{"compound": "Ti2N2O", "space_group": "I4/mmm", "method": "TM", "remark": "doubtful", "electron band mass [m_0]": 0.29}
{"compound": "Ca3Zn3BiSb2H3", "space_group": "R3", "method": "r2SCAN+SOC", "volume [Å3/atom]": 20.0}